DFT results

Compound	System	Theory	Remark	Most negative segregation energy from an interstitial site in bulk TiSi$_2$ (negative if segregation is favoured) [eV]
C_i at the (011) twin in C54 TiSi$_2$	solute coverage of one atom per 1.13 nm², a < b < c setting	r2SCAN	not checked against measurements	-0.14